Calculated properties

- tetragonal Ba5 O1 S4 (I4, tetragonal): AMSET without the carriers' screening of phonons (r2SCAN's bands fitted to HSE06's, with spin-orbit coupling) mobility of electrons at 900 K by AMSET 3 cm²/(V s), peak power factor with electrons at 900 K by AMSET 5.0 μW/(cm K²), Seebeck coefficient with 10¹⁹ electrons per cm³ at 900 K by AMSET -449 μV/K, peak figure of merit with electrons at 900 K for an assumed lattice 0.32, mobility of electrons at 900 K by AMSET along the second-best axis 3 cm²/(V s), rate at which polar phonons scatter electrons in the pure crystal at 900 K 903.4 per ps
- orthorhombic K1 O6 Ta1 W1 (Ima2, orthorhombic): r2SCAN+rVV10 computed least direct gap 3.95 eV